Computed values

- Ba₃NiO₄ (space group No. 161): r²SCAN+U spin polarisation of a current along its best direction 0.0 %, largest altermagnetic splitting 0.00 eV, mean altermagnetic splitting 0.000 eV, lead of the best altermagnetic order over the best other -0.4 meV per magnetic atom
- MnAlI5 (space group C2/c): r²SCAN+U+rVV10 spin polarisation of a current along its best direction 0.0 %, largest altermagnetic splitting 0.00 eV, mean altermagnetic splitting 0.000 eV, lead of the best altermagnetic order over the best other -0.3 meV per magnetic atom
- Sr2MnInO5 (space group Ima2): r²SCAN+U spin polarisation of a current along its best direction 0.0 %, largest altermagnetic splitting 0.00 eV, mean altermagnetic splitting 0.000 eV, lead of the best altermagnetic order over the best other -69.6 meV per magnetic atom
- TlWOCl₄ (space group No. 12): r²SCAN+U+rVV10 spin polarisation of a current along its best direction 0.0 %, largest altermagnetic splitting 0.00 eV, mean altermagnetic splitting 0.000 eV